Calculated properties

Crystal & Space group & System & Theory & Remark & Result \\
\hline
Ti-site co-substituted CaTiO$_3$ perovskite (1 Ga + 1 Nb, 8-f.u. cell) & - & most favorable arrangement found, cell and ions relaxed, space group P1, referred to pseudo-cubic axes a ≤ b ≤ c & PBEsol on r²SCAN+rVV10 geometries & not checked against measurements & mean Born effective charge of Nb along a 7.95 e; mean Born effective charge of Nb along b 6.48 e; mean Born effective charge of Nb along c 7.88 e; mean Born effective charge of Ga along a 4.21 e; mean Born effective charge of Ga along b 4.20 e; mean Born effective charge of Ga along c 4.24 e \\
α-quartz SiO2 & P3221 & interstitial Cu, charge +2, spin 1/2, about C1 symmetry, nucleus: Si with 4 O at 1.57 to 1.69 Å, 2.76 Å from the atom with the most spin, the higher in isotropic coupling's size of 2 such & r²SCAN on HSE06 geometries & the isotropic part lacks core polarization & isotropic ²⁹Si hyperfine coupling a 5.32 MHz; axial ²⁹Si hyperfine coupling b (A∥ = a + 2b) -0.45 MHz \\
Ru(0001) (clean surface) & - & tetrakis(dimethylamido)hafnium adsorbed on a full inhibitor layer of butylphosphonic acid (bound by BuPO3H2 → PC4H10O3* + ½ H2; 5.7 per nm²), less one molecule per cell,, 1.57 nm² supercell & transition-state theory on r²SCAN+rVV10 & not checked against measurements; the reference layer relaxed to a lower form; with estimated vibrations & log10 of the rate constant of molecular desorption in s⁻¹ (150 °C) 12.9 \\
Si(111), with one H on each top Si atom & - & etch step (*Si)3SiF + HF(g) + HF(g) → (*Si)2SiF2 + *SiH + HF(g) (HF breaking the Si-Si back bond, with a second HF as the proton's relay), 1.15 nm² cell & HSE06-D3(BJ)//r²SCAN+rVV10 & not checked against measurements & co-adsorption energy of both molecules before reaction (negative if bound) -0.65 eV; reaction energy (from the separated reactants to the separated products) -0.41 eV; reaction energy (from the separated reactants to the adsorbed products, before desorption) -0.65 eV; desorption energy of the gaseous product 0.24 eV \\